First-principles data

At the DFT (PBEsol) level, Mg₃Y₄Bi in R3̄m shows a cell volume per atom of 26.5 Å³/atom.